Q: What does r2SCAN+DMFT at 600 K with a fixed double counting give for orthorhombic FeLuC2 (Amm2) (remark: with mostly assumed scattering)?
A: The paramagnetic PF (DMFT, 600 K) is 0.0 μW/(cm K²) and the paramagnetic DMFT electronic thermal conductivity at 600 K is 14.5 W m⁻¹ K⁻¹.

Q: What does r2SCAN+DMFT at 600 K with a fixed double counting give for Fe5Ga2Si (R-3m) (double counting: fixed, bands: r2scan, kelvin: 600) (remark: sensitive to the assumed scattering)?
A: The paramagnetic PF (DMFT, 600 K) is 4.0 μW/(cm K²).